First-principles data

With GGA-PBEsol, we obtain for SnGeSi6O16 [C2] an a-axis length of 15.87 Å, a lattice parameter b of 7.135 Å, a c-axis lattice parameter of 7.161 Å, a density ρ of 2.819 g cm⁻³, an average distance from each atom to its closest neighbor of 1.652 Å and a conventional unit-cell parameter β of 116.5 degrees.

With GGA-PBEsol, we obtain for KMgLuN2 [P-4m2] (at 3 GPa) an a-axis length of 3.970 Å, a c-axis lattice parameter of 6.018 Å, a density ρ of 4.664 g cm⁻³, an average distance from each atom to its closest neighbor of 2.320 Å and a mean distance d_avg of the 4 nearest atoms from the Lu site of 2.172 Å.

With GGA-PBE, we obtain for Mg2Cd2HgSe5 [P3m1] an a-axis length of 4.350 Å, a c-axis lattice parameter of 35.23 Å, a density ρ of 4.999 g cm⁻³ and an average distance from each atom to its closest neighbor of 2.643 Å.

Calculations on Zr2Ni3Ga [P63/mmc, hexagonal] with GGA-PBE yield an a-axis length of 5.063 Å and a c-axis lattice parameter of 7.937 Å.

With GGA-PBEsol, we obtain for Cu6FeGeS8 [F-43m, cubic] (at a pressure of 20 GPa) an a-axis length of 9.827 Å, a density ρ of 5.363 g cm⁻³, an average distance from each atom to its closest neighbor of 2.108 Å, a shortest S–X distance (X in the first shell) of 2.038 Å, a longest S bond length in the first coordination shell of 2.171 Å and a ΔV/V0 of -14.67 %.

Calculations on Sn2HfZrO6 [P4/mmm, tetragonal] with GGA-PBEsol yield an a-axis length of 4.112 Å, a c-axis lattice parameter of 8.227 Å, a density ρ of 7.200 g cm⁻³ and an average distance from each atom to its closest neighbor of 2.220 Å.

With GGA-PBEsol, we obtain for Fe2OSe [R-3m, rhombohedral] (remark: not the ground state) an a-axis length of 3.273 Å, a c-axis lattice parameter of 15.93 Å, a density ρ of 6.966 g cm⁻³ and an average distance from each atom to its closest neighbor of 2.217 Å.

Calculations on PbTi2SnO6 [P4/mmm, tetragonal] with GGA-PBEsol yield an a-axis length of 5.525 Å, a c-axis lattice parameter of 3.907 Å, a density ρ of 7.207 g cm⁻³ and an average distance from each atom to its closest neighbor of 2.115 Å.